Simulation summary

compound  space group  method  atomic volume [A^3/atom]
NaBiS2  Fdd2  PET-OMAD-S (machine-learned potential)  23.2
KCoNiIn9  P-6m2  DFT-PBEsol  23.0